First-principles data

## amorphous ternary oxide containing indium and gallium in a mole ratio of 3 to 1, Ga atom (bonded to 6 O; 3.85 Å from the defect) at interstitial H (charge -1; as H on metal; nearest metals In at 1.8 Å, In at 2.1 Å, In at 2.3 Å, In at 2.8 Å and In at 3.5 Å)
LAK on r²SCAN geometries results
remark: such values missed their lab check; a learned potential made the glass; usually not the lowest form at this charge
quadrupole interaction constant C_Q of the ⁷¹Ga nucleus: 11.1 MHz